Calculated properties

Within HSE, SH on Se's site in free-standing monolayer 2H-WSe2 is found to have a most stable charge with Fermi level in mid gap of 1 e, a highest stable charge of 1 e and a lowest stable charge of 0.00 e.
a vacancy of Se in free-standing monolayer PdSe2 (pentagonal) was studied in rev-vdW-DF2, where its most stable charge with Fermi level in mid gap equals 0.00 e.
Within rev-vdW-DF2, substitutional Ge at the B site with an adjacent H adatom in a freestanding h-BN monolayer is found to have a most stable charge with Fermi level in mid gap of 0.00 e.
Si on an outer site of N in free-standing monolayer WSi2N4 was studied in r2SCAN+rVV10, where its most stable charge with Fermi level in mid gap equals -1 e.
an adatom of O on free-standing monolayer 1T-PtS2 was studied in r2SCAN+rVV10, where its most stable charge with Fermi level in mid gap equals 0.00 e.
an interstitial atom of Se sitting inside the free-standing Janus 2H-MoSSe monolayer was studied in dielectric-dependent range-separated hybrid r2SCAN, where its most stable charge with Fermi level in mid gap equals 0.00 e, its highest stable charge equals 2 e and its lowest stable charge equals -1 e.
S substitutional at the Se site of freestanding single-layer 1T-SnSe2 was studied in rev-vdW-DF2, where its most stable charge with Fermi level in mid gap equals 0.00 e.
Cl on S's site in free-standing monolayer 1T-SnS2 was studied in dielectric-dependent range-separated hybrid r2SCAN, where its most stable charge with Fermi level in mid gap equals 1 e, its highest stable charge equals 1 e and its lowest stable charge equals -1 e.
complex of Ta_W and a nearby H adatom in unsupported monolayer 2H-WS2 was studied in r2SCAN+rVV10, where its most stable charge with Fermi level in mid gap equals 0.00 e.
Mo on S's site beside a vacancy of S across the layer in free-standing monolayer 2H-MoS2 was studied in dielectric-dependent range-separated hybrid r2SCAN, where its most stable charge with Fermi level in mid gap equals 0.00 e, its highest stable charge equals 1 e and its lowest stable charge equals -1 e.
an in-plane S divacancy in free-standing puckered monolayer GeS was studied in r2SCAN+rVV10 (remark: a further charge may be stable), where its most stable charge with Fermi level in mid gap equals 0.00 e.
free-standing single layer of InSe with one In atom missing was studied in r2SCAN+rVV10, where its most stable charge with Fermi level in mid gap equals -1 e.